First-principles data

Calculations on a (310)-oriented surface of Na2WO4 [Fd-3m] with r2SCAN meta-GGA yield a γ_surf of 0.60 J m⁻².

With r2SCAN meta-GGA, we obtain for the (10-11) surface of La2SeF4 [R-3m] a γ_surf of 0.62 J m⁻².

Calculations on a (001)-oriented surface of FeCo2B [Pnma] with r2SCAN meta-GGA yield a γ_surf of 2.66 J m⁻².

Calculations on a (001)-oriented surface of Cu2HgSiTe3S [Cm] with r2SCAN+rVV10 (remark: may be polar) yield a γ_surf of 0.83 J m⁻².

Calculations on a (101)-oriented surface of In4As3Te [I-42m] with r2SCAN+rVV10 yield a γ_surf of 0.49 J m⁻².

Calculations on a (211)-oriented surface of Zr10NiSnSb4 [I422] (non-spin-polarized) with r2SCAN meta-GGA yield a γ_surf of 1.64 J m⁻².

Calculations on a (210)-oriented surface of SrAuGa [Pnma] with r2SCAN meta-GGA yield a γ_surf of 0.79 J m⁻².

With r2SCAN+rVV10, we obtain for a (121)-oriented surface of MgCdSn2As4 [I-4] a γ_surf of 0.80 J m⁻².

With r2SCAN+rVV10, we obtain for a (11-20)-oriented surface of Hg5Te4Se [R3m] a γ_surf of 0.25 J m⁻².

With r2SCAN meta-GGA, we obtain for a (100)-oriented surface of Na6GaNb3Si6O24 [P1] a γ_surf of 0.97 J m⁻².

Calculations on a (120)-oriented surface of Ag3SbS4 [Pmn21] with r2SCAN+rVV10 (remark: perhaps lowered by a distortion) yield a γ_surf of 0.30 J m⁻².

Calculations on a (21-31)-oriented surface of ZrTi2 [P6/mmm] with r2SCAN meta-GGA yield a γ_surf of 2.01 J m⁻².

With r2SCAN meta-GGA, we obtain for the (112) surface of CaZn2Ge2 [I4/mmm] a γ_surf of 0.64 J m⁻².

With r2SCAN meta-GGA, we obtain for a (001)-oriented surface of RhPd2Be3 [P4/mmm] a γ_surf of 1.92 J m⁻².

With r2SCAN+rVV10, we obtain for a (011)-oriented surface of orthorhombic Ca2Si [Pnma] a γ_surf of 0.91 J m⁻².

With r2SCAN meta-GGA, we obtain for the (11-23) surface of Hf6O [R-3] a γ_surf of 1.97 J m⁻².

Calculations on the (210) surface of N2O [Pnma] with r2SCAN+rVV10 yield a γ_surf of 0.09 J m⁻².

Calculations on the (0001) surface of P2Te3 [R-3m] with r2SCAN+D4 yield a γ_surf of 0.15 J m⁻².

With r2SCAN meta-GGA, we obtain for a (010)-oriented surface of Ba4ZnO [Immm] a γ_surf of 0.28 J m⁻².

With r2SCAN+rVV10, we obtain for a (103)-oriented surface of ThRu2Si2 [I4/mmm] a γ_surf of 2.13 J m⁻².

Calculations on a (320)-oriented surface of wurtzite-derived ZnSiN2 with r2SCAN+rVV10 (remark: may be polar) yield a γ_surf of 2.61 J m⁻².

Calculations on a (114)-oriented surface of In4PbBi3 [I4/mcm] with r2SCAN meta-GGA yield a γ_surf of 0.31 J m⁻².

Calculations on a (20-21)-oriented surface of Li2BaPb3 [P6/mmm] with DFT (PBEsol) yield a γ_surf of 0.57 J m⁻².

With r2SCAN meta-GGA, we obtain for the (11-20) surface of Ti4V3 [R-3m] a γ_surf of 2.03 J m⁻².